Crystal & Space group & System & Theory & Remark & Electron effective mass [m_e] \\
\hline
BaCaHf2O6 & Fm-3m & - & r²SCAN+rVV10 & - & 0.50 \\
ordered Mg0.5Cd0.5S & P3m1 & - & HSE06 hybrid DFT & - & 0.22 \\
C4H10F4GeS2 & P2_1/c & - & r²SCAN+D3(BJ) & doubtful & 3.53 \\
half-Heusler GePtTi & - & -0.75% [110] uniaxial strain & rSCAN & doubtful & 0.55 \\
Mg2Se4Sn & Cmc2_1 & - & MVS & - & 0.41 \\
β-tellurium trioxide & - & - & DFT (PBEsol) & - & 0.49 \\
LiGeBiSe3 & P3m1 & - & r2SCAN meta-GGA & - & 0.28 \\
delafossite AgInO2 & R-3m & shear strain of +1.12% between the [1-100] and [11-20] directions & r2SCAN meta-GGA & - & 0.32 \\
sulphur & P3_221 & at 1.5 GPa & OFR2 & - & 0.68 \\
NaLi2Rh3S6 & R-3 & +0.8% uniaxial strain along [0001] & r2SCAN meta-GGA & doubtful & 0.61 \\
Cl6Mo & P-31m & at 0.5 GPa & TASK & - & 1.26 \\
ordered Mg0.2Cd0.4Hg0.4Te & Imm2 & - & DFT (PBEsol) & doubtful: the gap is so narrow that the bands may be inverted & 0.03 \\
Br4CsInK2 & I4/mmm & - & r2SCAN meta-GGA & - & 0.52 \\
Mg2HfZrN4 & P2/m & - & HSE06 hybrid DFT & doubtful & 0.35 \\
SrMg2Te3 & P-3m1 & - & DFT (PBEsol) & - & 0.27 \\
AsCl2PTe2 & Cm & - & HSE06+D3(BJ) & - & 0.26 \\
Sc2S2Se & Immm & +3% shear strain between [001] and [100] & SCAN+rVV10 & - & 0.47 \\
CuEuFTe & P4/nmm & - & DFT (PBEsol) & - & 0.35 \\
niobium pentaiodide & P-1 & at 2 GPa & HSE06+D3(BJ) & - & 1.28 \\
monoclinic ScOF & P21/c & +2% biaxial strain in the (001) plane & r2SCAN meta-GGA & - & 2.72 \\
vacancy-ordered double perovskite Br6Rb2Se & Fm-3m & +2.4% strain along the [111] axis, no transverse cell relaxation & TASK & doubtful & 0.61 \\
Pb5GeSe3S3 & P4/mmm & - & HSE06 hybrid DFT & - & 0.18 \\
β-berlinite (aluminium phosphate) & - & - & TASK & - & 0.57 \\
C10H6Se2 & P-1 & at 1.5 GPa & rVV10 & - & 1.16 \\